At the DFT (PBEsol) level, FeTa2O6 (iron(II) tantalate) in C2/m shows a polycrystalline shear modulus in the Voigt-Reuss-Hill approximation of 52.17 GPa, a Young's modulus (Voigt–Reuss–Hill average) of 136.9 GPa, a maximum atom-resolved spin moment of 3.371 μB, a Poisson's ratio (Voigt–Reuss–Hill average) of 0.312, a polycrystalline longitudinal sound velocity of 4.942 km s⁻¹ and an aggregate shear-wave velocity V_S of 2.585 km s⁻¹. Experimentally, FeTa2O6 (P42/mnm) has an ordered moment of 4.08 μB (for Fe).

At the GW (G0W0@r²SCAN) level, a neutral Zn monovacancy in GaZn2LiO4 in I-42m (32 atoms/cell) shows a theoretical occupied-unoccupied gap of 1.729 eV.

According to DFT (r2SCAN), the (010) facet of SrSb2 in P2_1/m (6.5-Å-thick slab) has a γ_surf of 0.63 J/m^2.

According to DFT (PBEsol), a neutral Fe monovacancy (8-fold site) in GaFe4Ti3 in P4/mmm (32-site supercell, all Δμ = 0 relative to the elemental phases) (remark: doubtful: a label or description may not fit the structure that was computed) has a defect formation enthalpy ΔH_f of 1.05 eV.

According to HISS+SOC, Bi2STeI2 in Pm has a theoretical electronic band gap of 0.99 eV.

At the hybrid DFT (HSE06) level, Sr2CaAl9 in R-3m shows an electronic density of states near the Fermi level (within about 0.4 eV) of 0.341 states/eV per atom.

At the DFT (r2SCAN) level, CuSbS2 (copper antimony disulfide) in P-1 shows an a of 4.755 angstrom, a lattice parameter b of 6.339 angstrom and a cell length c of 12.59 angstrom.

According to r²SCAN+SOC, the (11-20) facet of ordered Ta1.5Nb0.5CN in P-6m2 (7.4-Å-thick slab) has an electronic density of states near the Fermi level (within about 0.2 eV) of 0.556 states/eV per atom.

According to hybrid DFT (HSE06), a neutral Sc monovacancy (5-fold site) in Sc8As3PTe3 in R-3m (30 atoms/cell) (remark: doubtful: the average over energy may be far from the value at the Fermi level itself, and can even change the other way) has an electronic density of states near the Fermi level (within about 0.4 eV) of 0.430 states/eV per atom.

At the Stillinger-Weber (force field) level, Hg2Zn3Cd5S4Se6 in Cm shows an average volume per atom of 25.0 A^3/atom.

At the DFT (PBEsol) level, the (11-20) facet of MoTa2N3 in P-6m2 (7.3-Å-thick slab) shows an electronic density of states near the Fermi level (within about 0.2 eV) of 0.430 states/eV per atom.

According to DFT (PBEsol), Al2ZnSiAs4 in I-42m has a B_0 of 74 GPa.